Simulation summary

Task: estimate the GW (G0W0@HSE06) result for NH4NaLi2Lu3Be2F17 (R3) (start: HSE06).
Answer: calculated band gap 11.69 eV

Q: What does r²SCAN+rVV10 give for a film of platinum(111) on CuMnAs(100), fit 3?
A: The work of interfacial separation is 3.48 J/m2, the shortest distance across the interface is 2.47 Å and the contact potential difference Φ(Pt) − Φ(CuMnAs) is 1.55 eV.

Q: What does r2SCAN meta-GGA give for Ba₃Ir deposited on amorphous alumina (remark: a learned potential made the glass; this method failed a lab check: effective work function on HfO₂)?
A: The effective work function (EWF) is 3.28 eV.

Task: estimate the r²SCAN+rVV10 with HSE06 band edges result for the xenon(110)/strontium cyanamide (11-20) interface, fit 2.
Answer: valence band offset Ev(Xe) − Ev(SrCN₂) -3.27 eV and conduction band offset Ec(Xe) − Ec(SrCN₂) -0.704 eV

Task: estimate the r2SCAN meta-GGA result for Nb2GaN (P63/mmc).
Answer: shear modulus 112 GPa and modulus of elasticity in tension 285 GPa

Q: What does r2SCAN meta-GGA give for monoclinic Ge₂Si₂O₇ (C2/c)?
A: The formation energy is -2.32 eV/atom.

Task: estimate the r²SCAN+rVV10 result for a film of lead sulfide (111) on zinc silicate (21-31).
Answer: work of interfacial separation 1.01 J/m2, shortest distance across the interface 2.22 Å and dipole potential step across the interface -1.10 eV

Task: estimate the r²SCAN+rVV10 with HSE06 band edges result for a Ta₃Al₂C(100) contact to AgYTe₂(001) (remark: this method failed a lab check: a barrier's change between two metals on one substrate).
Answer: Schottky barrier to the conduction band 0.512 eV and Schottky barrier to the valence band 0.925 eV

Q: What does r²SCAN+rVV10 give for a film of MnIr(112) on gallium phosphide (110)?
A: The shortest distance across the interface is 2.22 Å and the dipole potential step across the interface is -0.614 eV.

Q: What does r²SCAN+rVV10 give for a film of perovskite calcium stannate (100) on aluminum antimonide (110)?
A: The work of interfacial separation is 1.51 J/m2, the shortest distance across the interface is 1.74 Å and the dipole potential step across the interface is -0.320 eV.

Q: What does r²SCAN+rVV10 give for a film of cuprous oxide (111) on hafnium disulfide (0001)?
A: The work of interfacial separation is 0.716 J/m2, the shortest distance across the interface is 2.23 Å and the dipole potential step across the interface is -0.390 eV.

Task: estimate the r2SCAN meta-GGA result for triclinic In₃ZrSn₃O₁₂ (P1) (spin-unpolarized).
Answer: calculated band gap 0.00 eV